Relaxed structures from a DFT study of Mn on Al's site at the Al core of the 90° Shockley partial in AlAs (F-43m)

They can include metastable forms and reference structures, such as a clean host or a free molecule. Learned potentials proposed many of the starting structures, and made any amorphous part.

The defect in the dipole's cell (Al287As288Mn, charge +2, net moment 4 μB), relaxed in r2SCAN:
576
Lattice="19.6482 -19.728 0.0167 22.0094 19.728 -0.0284 0 0 16.0645" pbc="T T T"
As 20.453 -16.851 0.012
As 15.685 -13.567 0.014
As 22.637 -13.549 0.011
Al 18.009 -12.737 0.013
As 10.993 -10.282 0.023
As 17.981 -10.274 0.009
As 24.901 -10.237 0.004
Al 13.328 -9.447 0.006
Al 20.302 -9.449 0.007
As 20.342 -6.987 0.003
As 27.232 -6.982 0.002
Al 15.72 -6.163 0.001
Al 22.66 -6.155 0.002
Al 29.545 -6.204 0.022
Al 8.673 -6.092 0.013
As 36.294 -3.798 -0.007
As 29.612 -3.738 0.016
As 8.659 -3.593 0.002
Al 3.854 -2.867 0.01
As 18.5 -0.432 0.004
Al 1.136 0.426 0.015
As 35.482 2.825 0.01
As 21.156 2.872 -0.008
Al 16.555 3.676 -0.01
Al 23.497 3.716 -0.009
Al 37.808 3.701 -0.011
As 16.689 6.132 0.001
As 30.647 6.11 0.039
As 23.622 6.176 -0.002
Al 19.001 6.965 -0.003
Al 25.958 6.995 0.004
Al 32.988 6.956 0.005
As 12.161 9.437 -0.008
As 19.051 9.425 0.004
As 26.012 9.465 0
Al 14.464 10.224 0.028
Al 21.357 10.269 -0.004
Al 28.343 10.295 0.013
As 21.335 12.734 -0.008
As 28.35 12.779 -0.006
Al 16.733 13.482 -0.003
Al 23.646 13.564 -0.012
As 23.548 16.028 -0.022
Al 18.903 16.826 -0.022
As 3.498 -0.413 0.07
Al 30.629 3.628 0.098
As 14.44 12.669 0.074
Al 31.932 -3.017 0.231
As 32.489 -0.609 0.745
As 34.793 -0.62 1.749
As 12.255 -3.626 1.932
As 28.846 -0.47 1.938
As 14.917 -0.396 1.933
Al 24.343 0.431 1.93
As 16.993 -16.849 2.014
Al 19.303 -16.013 2.019
As 19.18 -13.559 2.018
As 26.073 -13.496 2.004
Al 14.481 -12.776 2.022
Al 21.485 -12.728 2.018
As 14.48 -10.294 2.018
As 21.455 -10.272 2.012
As 28.338 -10.244 2.004
Al 16.815 -9.458 2.019
Al 30.658 -9.507 2.011
Al 9.829 -9.426 2.033
Al 23.758 -9.437 2.013
As 30.65 -7.077 2.015
As 16.859 -6.987 2.019
As 23.792 -6.982 2.007
As 9.85 -6.93 2.024
Al 19.196 -6.166 2.012
Al 26.099 -6.172 2.006
Al 12.2 -6.108 1.981
As 19.323 -3.702 2.011
As 26.197 -3.712 1.997
As 5.097 -3.646 2.022
Al 35.163 -3.051 2.017
Al 14.654 -2.854 1.985
Al 21.662 -2.863 1.998
Al 28.505 -2.928 2.014
Al 7.449 -2.831 2.037
As 21.983 -0.411 1.979
Al 17.317 0.41 1.97
Al 39.349 0.43 1.971
Al 4.696 0.479 2.02
As 4.248 2.899 2.002
As 10.857 2.933 1.992
As 17.679 2.852 1.992
As 24.669 2.879 1.986
Al 34.2 3.576 2.021
Al 13.141 3.738 2
Al 20.009 3.693 1.992
Al 27.043 3.68 1.999
Al 6.496 3.797 1.983
As 27.129 6.148 2.007
As 34.15 6.072 2.004
As 13.258 6.183 2.003
As 20.145 6.152 2.003
Al 15.57 6.963 2.011
Al 22.464 6.995 2.002
Al 29.478 6.952 2.049
Al 8.715 7.054 1.973
As 15.604 9.411 2.029
As 29.513 9.44 2.021
As 22.52 9.46 2.004
Al 17.902 10.24 2.012
Al 24.842 10.292 2.005
As 17.877 12.697 2.014
As 24.837 12.764 1.998
Al 20.169 13.542 2
Al 27.163 13.599 2.001
As 20.063 16.004 1.986
Al 22.352 16.847 1.982
As 22.033 19.304 1.986
Al 32.944 -6.303 2.124
As 7.218 -0.334 2.084
Mn 10.151 0.51 2.094
As 31.763 2.78 2.153
As 32.901 -3.867 2.268
Al 31.08 0.411 2.475
As 11.605 -0.449 3.881
As 38.143 -0.427 3.92
Al 27.691 0.417 3.892
Al 35.757 0.413 3.886
As 20.463 -16.852 4.023
Al 22.75 -16.006 4.036
As 15.683 -13.576 4.025
As 22.635 -13.557 4.026
Al 18.008 -12.745 4.024
Al 24.924 -12.718 4.027
As 10.992 -10.292 4.036
As 17.984 -10.283 4.021
As 24.887 -10.273 4.021
Al 20.303 -9.455 4.02
Al 27.187 -9.47 4.016
Al 13.321 -9.432 4.022
As 20.346 -6.995 4.014
As 27.188 -7.035 4.016
As 13.348 -6.943 4.012
Al 29.506 -6.33 4.023
Al 22.661 -6.158 4.013
Al 8.685 -6.076 4.04
Al 15.7 -6.134 4.02
As 29.497 -3.912 4.006
As 36.303 -3.774 4.046
As 15.791 -3.658 4.023
As 22.784 -3.699 4.003
As 8.71 -3.561 4.049
Al 3.841 -2.872 4.02
Al 11.154 -2.861 4.008
Al 18.169 -2.863 4.01
Al 25.102 -2.872 4
As 3.543 -0.41 3.995
As 18.436 -0.408 4.003
As 25.384 -0.417 3.967
Al 1.182 0.429 3.989
Al 13.941 0.434 4.013
Al 20.823 0.421 3.985
As 28.2 2.84 4.028
As 14.269 2.875 3.986
As 21.157 2.869 3.993
As 35.461 2.853 4.008
As 7.57 3.07 4.04
Al 16.585 3.69 4.008
Al 23.5 3.705 3.992
Al 37.805 3.692 3.987
Al 9.852 3.894 3.969
As 16.698 6.144 4.018
As 23.625 6.169 4.004
As 9.84 6.31 4.003
Al 32.988 6.944 4.019
Al 12.156 7.033 4.008
Al 19.008 6.97 4.012
Al 25.96 6.992 4.01
As 19.053 9.427 4.016
As 12.156 9.465 4.016
As 26.014 9.465 4.01
Al 14.472 10.212 4.044
Al 21.358 10.269 4.012
Al 28.347 10.297 4.022
As 21.334 12.732 4.007
As 28.359 12.787 4.01
Al 16.735 13.497 4.03
Al 23.643 13.561 4.003
As 23.541 16.025 3.989
Al 18.902 16.847 3.984
Al 30.615 3.621 4.149
As 30.642 6.102 4.081
As 14.459 12.646 4.089
Al 8.024 0.698 4.187
Al 31.708 -3.04 4.27
As 31.187 -0.623 4.803
As 28.87 -0.614 5.774
Al 10.615 0.623 5.758
As 34.822 -0.483 5.926
Al 39.337 0.418 5.932
As 16.974 -16.86 6.024
Al 19.291 -16.027 6.031
As 19.172 -13.57 6.033
Al 14.517 -12.74 6.034
Al 21.479 -12.738 6.036
As 14.498 -10.271 6.025
As 21.446 -10.281 6.03
As 28.334 -10.235 6.034
Al 30.653 -9.488 6.045
Al 9.829 -9.437 6.046
Al 16.829 -9.449 6.025
Al 23.749 -9.447 6.027
As 16.872 -6.984 6.013
As 23.776 -6.995 6.024
As 9.846 -6.945 6.048
Al 19.205 -6.161 6.017
Al 26.084 -6.198 6.025
Al 12.197 -6.118 6.043
As 5.036 -3.697 6.031
As 19.333 -3.7 6.004
As 26.157 -3.749 6.019
Al 28.469 -3.034 6.003
Al 7.358 -2.856 6.034
Al 21.669 -2.861 6.008
Al 35.141 -2.947 6.036
As 21.978 -0.409 5.984
Al 4.573 0.44 6.037
Al 17.316 0.416 6.041
Al 24.313 0.443 5.983
As 4.223 2.884 6.034
As 17.712 2.859 6.01
As 24.649 2.888 6.007
As 10.936 3.012 5.98
Al 20.034 3.694 6.006
Al 27.011 3.7 6.011
Al 13.26 3.76 6.014
As 34.198 6.15 6.026
As 13.278 6.201 6.01
As 20.157 6.155 6.016
As 27.117 6.162 6.024
Al 15.59 6.981 6.033
Al 22.472 6.989 6.014
Al 8.7 7.06 6.02
As 29.506 9.448 6.036
As 22.518 9.452 6.018
Al 17.914 10.241 6.026
Al 24.837 10.274 6.019
As 17.891 12.691 6.026
As 24.814 12.741 6.012
Al 20.176 13.554 6.013
Al 27.135 13.563 6.016
As 20.067 16.019 5.994
Al 22.358 16.856 5.996
As 22.059 19.317 5.964
As 26.059 -13.497 6.053
As 30.649 -7.053 6.052
Al 32.954 -6.294 6.109
As 12.257 -3.631 6.064
Al 14.656 -2.813 6.056
As 6.907 -0.403 6.066
As 14.91 -0.352 6.128
Al 34.279 3.687 6.052
Al 6.469 3.792 6.078
Al 29.464 6.969 6.064
As 15.612 9.425 6.052
As 32.921 -3.855 6.196
As 31.943 2.83 6.173
Al 32.603 0.453 6.487
As 10.171 -0.46 7.875
As 25.528 -0.406 7.938
Al 27.921 0.424 7.907
Al 35.985 0.393 7.885
As 20.443 -16.859 8.043
As 15.686 -13.571 8.045
As 22.632 -13.557 8.045
Al 18.01 -12.741 8.043
Al 24.912 -12.681 8.048
As 17.983 -10.277 8.037
As 24.897 -10.235 8.039
Al 13.33 -9.458 8.04
Al 20.302 -9.448 8.037
Al 27.202 -9.423 8.038
As 13.379 -6.986 8.024
As 20.343 -6.985 8.03
As 27.23 -6.975 8.038
Al 15.724 -6.165 8.025
Al 22.66 -6.149 8.03
As 36.298 -3.794 8.024
As 15.854 -3.703 8.011
As 22.788 -3.686 8.02
As 29.612 -3.737 8.048
Al 3.839 -2.869 8.05
Al 10.861 -2.857 7.978
Al 18.211 -2.873 8.018
Al 25.11 -2.853 8.018
As 18.549 -0.427 7.986
As 38.3 -0.435 7.974
Al 1.16 0.42 8.032
Al 20.872 0.426 7.991
As 35.483 2.824 8.041
As 7.618 2.9 8.042
As 21.172 2.876 8.016
As 28.226 2.862 8
As 14.394 3.021 8.026
Al 23.505 3.715 8.018
Al 37.811 3.697 8.019
Al 9.861 3.815 8.021
Al 16.682 3.766 8.026
As 9.846 6.246 8.008
As 16.749 6.204 8.038
As 23.623 6.172 8.027
Al 12.158 7.008 8.023
Al 19.048 7.008 8.03
Al 25.955 6.983 8.035
Al 32.987 6.952 8.038
As 12.157 9.441 8.025
As 25.997 9.448 8.032
As 19.071 9.458 8.037
Al 21.372 10.285 8.028
Al 28.326 10.263 8.045
As 21.338 12.746 8.024
As 28.305 12.732 8.031
Al 16.735 13.486 8.029
Al 23.646 13.567 8.023
As 23.539 16.029 8.01
Al 18.908 16.828 8.009
Al 22.73 -16.015 8.057
As 10.992 -10.287 8.059
Al 8.617 -6.16 8.056
Al 29.545 -6.203 8.054
As 8.532 -3.696 8.062
As 3.526 -0.411 8.078
Al 7.914 0.441 8.137
Al 30.626 3.626 8.129
As 30.644 6.107 8.071
Al 14.464 10.228 8.061
As 14.441 12.672 8.106
Al 31.933 -3.016 8.263
Al 13.958 0.625 8.257
As 32.491 -0.609 8.779
Al 11.666 0.641 9.454
As 34.797 -0.619 9.78
As 12.28 -3.607 9.915
As 16.991 -16.852 10.048
As 26.061 -13.512 10.037
As 14.484 -10.302 10.05
As 21.452 -10.272 10.044
As 28.334 -10.247 10.036
Al 16.818 -9.463 10.046
Al 30.653 -9.506 10.045
Al 23.753 -9.43 10.045
As 30.649 -7.075 10.048
As 16.866 -6.993 10.042
As 23.787 -6.975 10.039
Al 19.2 -6.163 10.04
Al 26.096 -6.164 10.04
Al 12.204 -6.097 9.997
As 19.334 -3.699 10.035
As 26.193 -3.704 10.03
Al 35.165 -3.051 10.05
Al 21.67 -2.856 10.027
Al 28.503 -2.926 10.046
Al 14.717 -2.836 10.003
As 28.839 -0.467 9.969
As 15.269 -0.435 10.036
As 21.996 -0.403 10.002
Al 17.54 0.41 10.035
Al 24.35 0.435 9.959
Al 39.364 0.428 10.001
As 4.223 2.869 10.042
As 17.753 2.869 10.032
As 24.671 2.883 10.021
As 10.965 2.957 9.99
Al 20.057 3.708 10.034
Al 27.044 3.681 10.033
Al 6.471 3.772 10.022
Al 13.232 3.818 10.011
As 27.13 6.149 10.04
As 34.15 6.069 10.037
As 13.295 6.247 10.041
As 20.171 6.165 10.037
Al 8.699 7.048 10.007
Al 15.606 7 10.046
Al 22.481 7 10.038
As 22.523 9.462 10.038
Al 17.916 10.259 10.046
Al 24.841 10.285 10.04
As 17.883 12.712 10.048
As 24.821 12.751 10.034
Al 20.174 13.55 10.035
Al 27.141 13.58 10.041
As 20.065 16.011 10.021
Al 22.354 16.85 10.02
As 22.055 19.309 10.016
Al 19.3 -16.017 10.054
As 19.178 -13.561 10.051
Al 14.482 -12.782 10.054
Al 21.483 -12.73 10.052
Al 9.831 -9.424 10.07
As 9.852 -6.929 10.058
As 5.05 -3.68 10.064
Al 7.37 -2.812 10.1
Al 4.662 0.43 10.107
Al 34.2 3.574 10.053
Al 29.479 6.951 10.083
As 15.618 9.441 10.064
As 29.514 9.438 10.055
Al 32.944 -6.302 10.157
As 31.761 2.78 10.186
As 32.903 -3.867 10.3
As 7.033 -0.358 10.252
Al 31.075 0.411 10.505
As 11.815 -0.405 11.716
As 38.149 -0.425 11.949
Al 27.688 0.419 11.928
Al 35.76 0.413 11.917
Al 24.918 -12.714 12.05
As 24.883 -10.269 12.05
Al 27.184 -9.469 12.046
Al 13.324 -9.431 12.048
As 20.344 -6.991 12.047
As 27.186 -7.033 12.048
As 13.356 -6.944 12.026
Al 15.712 -6.15 12.047
Al 22.658 -6.153 12.046
As 29.495 -3.911 12.037
As 15.826 -3.684 12.039
As 22.781 -3.693 12.039
Al 18.198 -2.864 12.042
Al 25.099 -2.867 12.036
Al 11.217 -2.783 11.97
As 25.378 -0.411 12.007
Al 14.106 0.387 12.002
Al 20.9 0.423 12.049
As 14.307 2.862 11.995
As 21.179 2.876 12.046
As 35.461 2.852 12.041
As 7.567 3.004 12.035
Al 16.605 3.691 12.026
Al 23.514 3.712 12.036
Al 37.805 3.691 12.021
Al 9.841 3.835 11.993
As 16.716 6.148 12.048
As 23.634 6.175 12.044
As 9.849 6.267 12.001
Al 12.152 7.039 12.038
Al 19.02 6.975 12.043
Al 25.968 6.998 12.046
As 19.058 9.431 12.049
As 26.022 9.471 12.045
Al 21.36 10.27 12.046
As 21.332 12.732 12.043
As 28.373 12.799 12.041
Al 23.639 13.558 12.041
As 23.53 16.019 12.031
Al 18.902 16.848 12.019
As 20.452 -16.855 12.063
Al 22.743 -16.015 12.066
As 15.683 -13.577 12.059
As 22.631 -13.561 12.06
Al 18.007 -12.745 12.057
As 10.995 -10.291 12.07
As 17.983 -10.283 12.054
Al 20.302 -9.452 12.052
Al 29.505 -6.329 12.056
Al 8.698 -6.033 12.065
As 36.303 -3.772 12.081
As 8.741 -3.511 12.066
Al 3.826 -2.875 12.066
As 3.509 -0.417 12.09
As 18.556 -0.418 12.089
Al 1.168 0.425 12.05
As 28.199 2.842 12.064
As 30.642 6.104 12.116
Al 32.989 6.945 12.053
As 12.152 9.47 12.05
Al 14.471 10.215 12.079
Al 28.355 10.309 12.055
As 14.459 12.649 12.124
Al 16.735 13.499 12.065
Al 30.614 3.622 12.183
Al 31.708 -3.04 12.301
Al 8.116 0.62 12.315
As 31.185 -0.622 12.834
Al 10.453 0.639 13.434
As 28.869 -0.614 13.808
As 12.29 -3.625 14.037
Al 28.468 -3.034 14.035
As 34.821 -0.483 13.956
Al 24.325 0.444 14.038
Al 39.325 0.418 13.973
As 10.936 2.995 13.982
Al 20.021 3.694 14.05
Al 6.48 3.803 14.034
Al 13.221 3.756 13.984
As 13.282 6.197 14.03
Al 8.712 7.045 14.018
As 24.824 12.745 14.046
Al 20.173 13.55 14.048
Al 27.147 13.574 14.045
As 20.062 16.015 14.032
Al 22.352 16.854 14.035
As 22.038 19.314 14.015
As 16.971 -16.858 14.061
Al 19.287 -16.024 14.067
As 19.17 -13.567 14.069
As 26.063 -13.489 14.069
Al 14.516 -12.736 14.067
Al 21.478 -12.736 14.066
As 14.496 -10.266 14.057
As 21.445 -10.279 14.063
As 28.338 -10.246 14.054
Al 30.653 -9.488 14.078
Al 9.832 -9.422 14.077
Al 16.829 -9.449 14.061
Al 23.748 -9.446 14.058
As 30.648 -7.052 14.085
As 16.871 -6.985 14.054
As 23.775 -6.994 14.057
As 9.859 -6.924 14.068
Al 32.952 -6.294 14.142
Al 19.204 -6.163 14.056
Al 26.083 -6.199 14.058
Al 12.21 -6.107 14.051
As 5.061 -3.689 14.062
As 19.334 -3.704 14.05
As 26.156 -3.749 14.052
Al 14.684 -2.855 14.058
Al 21.671 -2.862 14.051
Al 35.14 -2.947 14.069
Al 7.388 -2.83 14.068
As 14.982 -0.404 14.127
As 21.997 -0.412 14.064
Al 4.571 0.438 14.125
Al 17.367 0.413 14.082
As 4.234 2.884 14.062
As 17.69 2.858 14.053
As 24.655 2.891 14.052
Al 27.015 3.704 14.05
Al 34.279 3.688 14.084
As 20.151 6.153 14.054
As 27.122 6.168 14.061
As 34.199 6.151 14.059
Al 15.586 6.976 14.054
Al 22.469 6.989 14.051
Al 29.468 6.978 14.1
As 15.612 9.42 14.084
As 22.519 9.452 14.053
As 29.512 9.459 14.07
Al 17.912 10.236 14.058
Al 24.84 10.279 14.053
As 17.89 12.687 14.061
As 32.919 -3.855 14.228
As 6.892 -0.409 14.187
As 31.943 2.831 14.205
Al 32.602 0.453 14.517
As 11.015 -0.261 15.807
Al 27.928 0.423 15.944
Al 35.977 0.394 15.919
Al 11.028 -2.752 15.993
As 25.539 -0.411 15.983
As 38.287 -0.438 16.011
Al 13.674 0.492 16.029
Al 8.113 0.582 16.03
As 14.212 2.895 16.04
As 28.231 2.861 16.035
As 7.628 2.976 16.034
Al 9.888 3.84 16.025
As 9.852 6.265 16.026
Al 12.163 7.003 16.045
Al 22.742 -16.003 16.073
Al 24.921 -12.682 16.07
Al 27.208 -9.432 16.062
As 13.371 -6.971 16.054
As 15.836 -3.701 16.062
As 22.789 -3.692 16.06
Al 18.196 -2.883 16.06
Al 25.112 -2.857 16.054
Al 20.841 0.422 16.052
